DFT results

We ran r²SCAN on B$_{3}$PAsSb (space group P3m1, #156) (uniaxial strain ε = -1.6% along [0001]) and found that its average transverse strain is 0.187 %.
When AuSiAs (space group R3m, #160) (uniaxial strain ε = -3% along [11$\bar{2}$0]) is calculated with r²SCAN, the average transverse strain is 0.416 %.
When ordered Mg$_{0.5}$Hg$_{0.5}$GeAs$_{2}$ (space group I$\bar{4}$, #82) (uniaxial strain ε = +1.2% along [001]) is calculated with r²SCAN, the average transverse strain is -0.413 %.
We ran HSE06 on Be$_{3}$MgSeTe$_{3}$ (space group R3m, #160) (uniaxial strain ε = -1.6% along [0001]) and found that its average transverse strain is 0.361 %.
We ran r²SCAN on ordered Mg$_{0.4}$Zn$_{0.6}$Te (space group I$\bar{4}$m2, #119) (uniaxial strain ε = +1.5% along [110]) and found that its average transverse strain is -0.548 %.
We ran r²SCAN on MgCdZnO$_{3}$ (space group P3m1, #156) (uniaxial strain ε = +0.75% along [1$\bar{1}$00]) and found that its average transverse strain is -0.269 %.
When PbTe (space group P63/mmc) (+0.8% uniaxial strain along [11-20]) is calculated with HSE06, the average transverse strain is -0.240 %.
When Mg3CdTeS3 (space group R3m) (-0.5% uniaxial strain along [11-20]) is calculated with r²SCAN, the average transverse strain is 0.171 %.
When Pt$_{3}$Ag$_{2}$Cu (space group P$\bar{3}$m1, #164) (uniaxial strain ε = -2% along [11$\bar{2}$0]) is calculated with r²SCAN, the average transverse strain is 0.628 %.
We ran HSE06 on chalcopyrite silver indium ditelluride (uniaxial strain ε = +2.25% along [110]) and found that its average transverse strain is -0.729 %.
When Sr$_{2}$NbO$_{4}$ (space group I4/mmm, #139) (uniaxial strain ε = +2% along [110]) is calculated with r²SCAN, the average transverse strain is -0.654 %.
When Bi$_{2}$O$_{2}$Se (bismuth oxyselenide) (space group I4/mmm, #139) (uniaxial strain ε = +0.5% along [001]) is calculated with GGA-PBEsol, the average transverse strain is -0.086 %.